Computed values

HgRa2As2 (P4/mbm), Se dopant on an As site, on 1 of 12 sublattice sites | PBEsol | electronic density of states near the Fermi level (within about 0.4 eV): 0.345 states/eV per atom
Tl2LaAcTeSe3 (Pm) | PBEsol | hole effective mass (harmonic mean over directions): 0.314 mₑ | G_VRH: 18.29 GPa | Young's modulus (Voigt–Reuss–Hill average): 46.87 GPa | frequency of the highest optical mode at Γ in the computed cell: 143.7 cm⁻¹ | excess enthalpy over a mechanical mixture of P2/m AcLaTl2Se4 and P2/m AcLaTl2Te4: 2.744 meV per atom | isotropic Poisson ratio (VRH): 0.281
Co3Ti, (0001) surface slab, roughly 8 Å in thickness, outermost Ti sites occupied by Ta | WC | net magnetic moment μ: 0.64 μB per atom
W9Nb3S16Cl2Te6 (Cm), widely separated impurity pair | r2SCAN+D3(BJ) | electronic density of states near the Fermi level (within about 0.4 eV): 0.221 states/eV per atom